We ran GGA-PBEsol on α-WO₃ (No. 129) (remark: doubtful: it includes the strain energy of another functional's geometry) and found that its energy relative to the P-421m structure is 5.72 meV/atom.